DFT results

CdF2, sheet by DFT (PBE) (remark: without LO-TO splitting) => top optical phonon 306 cm-1
Hg5Se4Te (I-4m2), ε_[001] = +2%, uniaxial by r²SCAN+D4 (remark: without LO-TO splitting) => top optical phonon 165 cm-1